Simulation summary

- B20 MnSi in P213, (111) surface: r²SCAN+rVV10 γ_surf 2.37 J/m^2
- GdTaB4 in Pbam, (041) surface: r²SCAN γ_surf 2.31 J/m^2